Computed values

Task: estimate the PET-OMAD-S (machine-learned potential) result for SnTiN2 in Ima2, #46.
Answer: bulk modulus 96 GPa

Task: estimate the SevenNet-l3i5 (machine-learned potential) result for Sn3Ge2SiN8 in Pm.
Answer: bulk modulus 92 GPa